compound, space group, case, theory, remark, E_vac − E_CBM [eV]
3R-MoSSe, R3m, "sheet, 2 layers", PBE+D3(BJ), doubtful, 3.6
BiS3Sb3Te3, Cm, "2D sheet, 1 ML", PBE+D3(BJ), doubtful, 4.9
AlAsInP(11-20), R3m, d_slab = 4.0 Å, PBE+rVV10L, -, 3.7
zabuyelite (Li2CO3), C2/c, "(001) surface, 5.8 Å film", HSE06@PBE, -, 0.8
Cd3ZnS2Se2, Cm, "(010) surface, 4.1 Å film", LDA, -, 3.6
In3Ga2P3As2, Imm2, "(010) surface, 6.1 Å film", PBE0, -, 4.4
ZnSiPAs, Cc, "(010) surface, 3.9 Å film", HSE06@PBE, -, 4.0
thallium selenide (TlSe), I4/mcm, "(1 0 1) face, d_slab = 7.8 Å", HSE03, "doubtful: the cells may differ in a second way, such as a distortion that only some of them made, so their differences needn't come from the stated change", 4.1
diamond-cubic Ge(0 0 1), -, "film thickness: 8.5 Å, termination: H", PBE, -, 3.6
Hf3SSe3Te2, Cm, "sheet, 1 layer", r2SCAN+D3(BJ), -, 4.8
K3S4Sb(0 0 1), I-43m, d_slab = 19.2 Å, PBEsol, -, 3.7
calcium zinc bismuth fluoride (CaZnBiF), P4/nmm, "(1 0 0) face, d_slab = 4.2 Å", PBEsol, -, 2.9